First-principles data

Calculations on Ra2Si [Fm-3m, No. 225] with HSE (remark: doubtful: the gap is so narrow that the bands may be crossed or inverted) yield a calculated band gap of 0.11 eV.
Calculations on a (110) film of HfIrSn (about 9 Å thick, with Pt for the outermost Ir) with r²SCAN yield a calculated band gap of 0.00 eV.
Calculations on In5Sb2PS3 [Pmm2, No. 25] with HSE yield a calculated band gap of 0.82 eV.
With r²SCAN, we obtain for Ba5Sb2O2 [C2/m] a calculated band gap of 1.33 eV.
Calculations on the Ba2Pt2In(010) surface [C2/c, No. 15] (slab thickness = 12.4 Å) with HSE yield a calculated band gap of 0.00 eV.
With HSE, we obtain for La2PdIn2 [C2/m, No. 12] a calculated band gap of 0.00 eV.
Calculations on the Pd7In(100) surface [I4/mmm, No. 139] (slab thickness = 3.9 Å) with r²SCAN yield a calculated band gap of 0.00 eV.
Calculations on a (001) slab of AgBS2 (thickness: approx. 9 Å, indexing: ordered cell) with GGA-PBEsol yield a calculated band gap of 1.70 eV.
Calculations on the YbMn2Ge2(100) surface [I4/mmm, No. 139] (slab thickness = 3.9 Å) with PBEsol+SOC (remark: 4f levels left out) yield a calculated band gap of 0.00 eV.
With HSE, we obtain for Fr2TlRhF6 [Fm-3m, No. 225] a calculated band gap of 4.32 eV.
With optB88-vdW, we obtain for InRhF6 [C2/m, No. 12] a calculated band gap of 1.58 eV.
With HSE, we obtain for the (001) surface plane of LuNbO4 (lutetium niobate) [C2/m, No. 12] (slab thickness = 13.5 Å) a calculated band gap of 4.78 eV.
Calculations on a nanosheet of Ti2SnPtSe8 [C2/m, No. 12] (2-layer slab) with HSE06+D3 yield a calculated band gap of 0.68 eV.
With HSEsol, we obtain for Rh2ZnGe [P4/mmm, No. 123] a calculated band gap of 0.00 eV.
Calculations on Ga2TeS [P63mc, No. 186] with evGW0@r2SCAN yield a calculated band gap of 1.74 eV.
Calculations on Au12In3Sb [Fmm2, No. 42] with HSE03 yield a calculated band gap of 0.00 eV.